DFT results

DFT-r2SCAN gives an O atom (bonded to 2 In and 1 Ga at 1.82 to 2.23 Å) in a-In–Ga–Zn–O with cation ratio In:Ga:Zn = 2:1:1 (quenched structure 1, no defects) (remark: such values missed their lab check; a learned potential made the glass) a C_Q(¹⁷O) of 4.41 MHz and a ηQ of 0.50.
RPBE predicts that C at the Σ11 symmetric tilt grain boundary of bcc Mo with boundary plane (113) and tilt axis [1-10] (A = 0.99 nm² per solute) (remark: only its sign in r2SCAN was checked against measurements) has a Rice-Wang change in work of separation per solute atom, solute left in its as-cleaved position (negative if embrittling) of 0.80 eV.
DFT-r2SCAN predicts that a Ga atom (bonded to 4 O; 2.72 Å from the defect) at an O vacancy holding one H (charge -1; as H on metal; the missing O was bonded to 2 In and 1 Zn; nearest metals In at 2.1 Å, In at 2.1 Å, Zn at 2.2 Å, Zn at 2.7 Å and Zn at 3.6 Å) in low-density a-InGaZnO4 model with ρ = 4.75 g·cm⁻³ (remark: not checked against measurements; a learned potential made the glass; metals trap two of the electrons, and in HSE06 such forms are almost never as stable as charge +1; without the cell's charged background, about 0.2 eV higher per unit of positive charge; with the core hole its sign may differ) has an initial-state ΔBE(Ga 1s) vs. the Ga mean in the defect-free film of 0.13 eV and a defect-induced initial-state shift in the Ga 1s binding energy of the same atom of -0.30 eV.
r²SCAN+rVV10 gives a surface O atom (bonded to H, and to N of the adsorbate; accepting an H bond from O, donating an H bond to O; 0.5 Å above the adsorbate-free surface's top heavy atom) beside reacted NH (turned into H2NO (with OH from the slab, on Si)) on α-quartz SiO2(0001) with 9.7 geminal silanols per nm² (coverage 0.70 per nm²) (remark: other products may be lower) a d_O-H of 0.98 Å, an O–N bond length to the adsorbate of 1.42 Å, a length of the hydrogen bond donated to oxygen, measured between H and the acceptor of 1.78 Å and a H···acceptor distance of the hydrogen bond accepted from O of 1.66 Å.
r²SCAN on r²SCAN+rVV10 geometries predicts that a C atom (bonded to 3 H and S; one of 2 alike) of gaseous dimethyl disulfide (Me2S2) (isolated molecule) has a ground-state partial charge on C from Bader analysis of -0.07 e and a Bader charge of C with the core hole (hole charge included) of -1.08 e.
r²SCAN+rVV10 predicts that one Rh atom on free-standing pristine monolayer GaSe (at the transition state for passing through) has an atom-to-midplane distance of the sheet of 2.83 Å, a net Bader charge of Rh of -0.03 e, an atomic moment of rhodium by Hirshfeld analysis of 0.78 μB, a total magnetization of 1 μB, a shortest Rh-Ga distance of 2.26 Å and a shortest Rh-Se distance of 2.39 Å.
HSE06-D3(BJ) on r²SCAN+rVV10 geometries predicts that an antiparallel bilayer of PtS2 on HfS2 in AbC AcB stacking (sites lettered from the bottom, anions in capitals, strained to a common lattice) (remark: not checked against measurements) has an electrostatic potential step Δφ across the slab (vacuum above minus below) of -40.5 mV.
HSE06 on r²SCAN geometries predicts that an O atom (bonded to 1 In, 2 Ga and 1 Zn; 2.70 Å from the defect) at interstitial H (charge -1; as H on metal; nearest metals Zn at 1.7 Å, In at 1.8 Å, Zn at 2.6 Å, Ga at 3.2 Å and Zn at 3.2 Å) in amorphous In-Ga-Zn oxide (In:Ga:Zn = 1:1:4) (remark: such values missed their lab check; a learned potential made the glass; usually not the lowest form at this charge) has a C_Q(¹⁷O) of 1.03 MHz.
scalar-relativistic r²SCAN predicts that the Hf–W pair (neutral atoms, isolated) (lowest-energy state found, classical scattering from the repulsive branch, as a function of c.m. collision energy) (remark: not checked against measurements) has a momentum-transfer cross section at 100 eV of 4.93 Å², a momentum-transfer cross section at 300 eV of 3.39 Å², a momentum-transfer cross section at 1000 eV of 2.08 Å² and a momentum-transfer cross section at 3000 eV of 1.25 Å².
PBE0-D3(BJ)/SMD//B3LYP-D4 predicts that the aqueous cleavage of the Ge-Si bond of GeH(SiH3)(OH)-SiH3 (a cluster model of SiGe) by water (3 further explicit waters, in pure water, direct path with no adduct) (remark: this method missed its lab check; the change with temperature is unreliable; ωB97M-V's barriers for Ge and SiGe are far above those from measured etch rates) has a log10(k_Eyring/s⁻¹) per bond at 80 °C in pure water of -12.2 and a log10(k_Eyring/s⁻¹) per bond at 160 °C in pure water of -9.1.
r²SCAN+rVV10//rev-vdW-DF2 gives the elementary step cyclo[C(CH2CH3)(SiCl2)CHCHCHCH]* → C5H4Et* + SiCl2* on IrSi(011) (Si termination, cell axes b < a < c) (remark: the same calculation in rev-vdW-DF2 missed its lab check) a transition-state energy relative to the adsorbed reactant of 1.10 eV.
r²SCAN + Boltzmann transport with electron-phonon scattering predicts that Ba2N (dibarium nitride) (No. 166) (remark: this method missed its lab check; without dispersion, so weakly bound layers or chains may lie too far apart) has an electron-phonon resistivity at 295 K along [100] of 48.0 uOhm cm, a ρph along the c axis at 295 K of 967 uOhm cm, a phonon-limited resistivity 3/Tr(σ) at 295 K of 70.3 uOhm cm and a carrier mean free path of the electrons at 295 K, as the ρλ product over the electron-phonon resistivity of 4.59 nm.